At the SCAN level, As2SO2 [P1, No. 1] (P1 chemical order, 67% hetero-pairs) (remark: doubtful: it includes the strain energy of another functional's geometry) shows an energy difference ΔE with respect to the C2 ordered configuration of -12.40 meV per atom.